Calculated properties

compound, space group, system, functional, remark, result, experiment
Ge5SiN8, I-4, +1% biaxial strain in the (001) plane, PBEsol, -, lattice constant a 6.867 Å; lattice constant c 6.663 Å; density 5.319 g/cm³; mean distance to the nearest neighbour 1.818 Å; shortest distance from Si to its first shell of neighbours 1.764 Å; longest distance from Si to its first shell of neighbours 1.764 Å, -
ordered Sn₀.₅Si₀.₅O₂, "Cmmm, No. 65", -, PW91, -, computed smallest direct gap 1.928 eV, -
FeCoNi, "P3m1, No. 156", "+3% uniaxial strain along [0001], other dimensions held", PBE, -, density of states within about 0.2 eV of the Fermi level 1.159 states/eV per atom; mean Fermi velocity 2.603 10⁵ m/s; spin polarisation near the Fermi level -71.12 %; largest spin moment on one atom 2.536 μB, -
ordered Ba₀.₅Sr₀.₅In₂Bi₂, "P3̄m1, No. 164", -, PET-OMat-S (machine-learned potential), without LO-TO splitting, top optical phonon 156 cm-1, -
SbO2, P42/mnm, -, PBE+D3, -, density of states within about 0.2 eV of the Fermi level 0.320 states/eV per atom, -
NiMn₂Zn, "P4/mmm, No. 123", -, AM05, -, density of states within about 0.2 eV of the Fermi level 0.598 states/eV per atom; mean Fermi velocity 2.900 10⁵ m/s; spin polarisation near the Fermi level -47.29 %; largest spin moment on one atom 3.127 μB, -
ordered In₀.₅Al₁.₅O₃, "R3, No. 146", -, MACE-MPA-0 (machine-learned potential), -, shear modulus (Hill average) 109.0 GPa; Young's modulus (Hill average) 277.3 GPa; elastic constant C11 382.7 GPa; elastic constant C12 153.5 GPa; elastic constant C13 105.4 GPa; elastic constant C33 338.7 GPa, -
NiCu, "Amm2, No. 38", -, MEAM (force field), -, volume 11.4 Å³/atom, -
ordered AlAs₀.₅Sb₀.₅, "R3m, No. 160", +1.6% biaxial strain in the (10-10) plane, revPBE+D3(BJ), without LO-TO splitting, top optical phonon 364 cm-1, -
NaCrO₂, "C2/m, No. 12", on the lattice of CuCrO2, PBEsol, -, largest spin moment on one atom 2.175 μB, -
α-quartz SiO₂, -, -, rSCAN, -, energy of formation -3.07 eV/atom, "formation enthalpy = -910.94 kJ/mol (alpha, 298 K)"
LaFe₄B₄, "P4₂/n, No. 86", -, PBE, -, net moment 0.04 μB/atom, -